DFT results

Ta3WMn2 intermetallic, (101) film, about 12 Å thick ({310} on the underlying cubic axes) | PBEsol | work function 4.27 eV
Mg2AuAg intermetallic (Fm-3m), (110) surface plane, 18.5 Å film | MS-PBEl | work function 4.04 eV
Sc2Cu2Zn3 intermetallic (C2/m), (100) surface plane, 8.3 Å film | r2SCAN+D3(BJ) | work function 3.39 eV
MnFeNi2 intermetallic (R3m), (11-20) surface plane, 6.1 Å film | HSE06 (remark: doubtful: the result may owe much to the strain of another method's geometry) | work function 3.90 eV
In2AlPAs2 (P-3m1), (10-10) surface, 10.0 Å film | PBEsol | work function 4.41 eV
Ta11Nb intermetallic (Cmmm), (010) surface plane, 20.9 Å film | HSE06 | work function 4.93 eV
Zr4PtCu (P4/mmm), (110) surface, 9.3 Å film | r2SCAN+SOC | work function 3.77 eV
IrNi5 (C2/m), (100) surface, 15.0 Å film | PBEsol | work function 4.80 eV
NbCoGe (niobium cobalt germanide) (Pnma), (001) surface plane, 10.6 Å film | HSE03 | work function 3.96 eV
ScPtPdIn intermetallic (F-43m), (110) surface plane, 6.9 Å film | BLYP | work function 3.49 eV
TiAlV2C4 (C2/m), (010) surface, 4.4 Å film | HSE06 (remark: doubtful: the cells may differ in a second way, such as a distortion that only some of them made, so their differences needn't come from the stated change) | work function 4.61 eV
NiVO4 (C2/c), (110) surface, 13.6 Å film | r²SCAN (remark: doubtful: the run may have ended in a false, metastable or unconverged electronic or spin state) | work function 7.87 eV
Mn3Co, (0001) film, about 8 Å thick, with Ni for the outermost Co | PBEsol | work function 5.20 eV
ordered PdIn0.5Al0.5, (110) film, about 9 Å thick | HSE06 | work function 4.61 eV
Rh5Al intermetallic (P4/mmm), (110) surface plane, 7.7 Å film | PBEsol | work function 5.11 eV
CaYPd4Al2 intermetallic (P-6m2), (11-20) surface plane, 4.3 Å film | HSE06 | work function 3.65 eV
Mg2LaInSi (magnesium lanthanum indium silicide) (I4mm), (100) surface plane, 4.4 Å film | PBEsol | work function 3.49 eV
LaNi2Al5 (Immm), (010) surface, 17.5 Å film | HSE12s+SOC | work function 4.03 eV
BaRu2O6 (barium ruthenium oxide) (Pbam), (010) surface plane, 10.1 Å film | HSE06 | work function 5.94 eV
YPd4Sb2 (yttrium palladium antimonide) (P4_2/mnm), (001) surface plane, 10.8 Å film | PBEsol | work function 4.53 eV
SrAl intermetallic, (10-10) film, about 12 Å thick, with In for the outermost Al | r²SCAN | work function 2.91 eV
YPd2Zn4 (P42/mnm), (100) surface, 7.3 Å film | optB88-vdW | work function 4.34 eV
CaAuAl2 intermetallic (Cmcm), (001) surface plane, 3.5 Å film | r²SCAN | work function 3.92 eV
Y6GeTe3Se2 (C2/m), (010) surface plane, 12.4 Å film | HSE06 | work function 2.70 eV